Computed values

| formula | space group | theory | result |
|---|---|---|---|
| Pt4GeSi | P-6m2 | r2SCAN | density of states within about 0.2 eV of the Fermi level 0.422 states/eV per atom |
| orthorhombic OsB$_2$ | - | RPBE | density of states within about 0.2 eV of the Fermi level 0.208 states/eV per atom |
| SrFePbBi | I4/mmm | r2SCAN | density of states within about 0.2 eV of the Fermi level 0.656 states/eV per atom; largest spin moment on one atom 2.786 μB |
| In$_4$Te$_3$ | R-3m | rVV10 | density of states within about 0.2 eV of the Fermi level 0.531 states/eV per atom |